Simulation summary

At the HSE06@PBE level, a two-dimensional (2D) nanosheet of LuOBiS2 (P4/nmm) (2 layers) shows a calculated band gap of 0.9 eV. According to GGA-PBE, KTaO3 (Pm-3m) has a calculated band gap of 2.1 eV. As measured, KTaO3 (Pm-3m) has a band gap of 3.6 eV (n-type). According to rSCAN, ordered Mo2.5W0.5Re (P-4m2) has a calculated band gap of 0.0 eV. At the B3LYP level, the (110) CaCrO4 surface (I4_1/amd) (10.4 Å film) (remark: doubtful) shows a calculated band gap of 3.9 eV. At the DFT-LDA level, the (100) RuGa3 surface (P4_2/mnm) (6.4 Å film) shows a calculated band gap of 0.0 eV. At the GGA-PBE level, the (001) ZnWO4 surface (P2/c) (7.5 Å film) shows a calculated band gap of 2.7 eV. According to DFT-LDA, the (110) surface of rock-salt RbBr (Fm-3m) (9.7 Å film) has a calculated band gap of 4.0 eV. In the lab, bulk RbBr (rocksalt, Fm-3m) shows a band gap of 7.4 eV. At the optB88-vdW level, α-Sn shows a calculated band gap of 0.0 eV. In the lab, it shows a band gap of 0.0 eV (α, 300 K).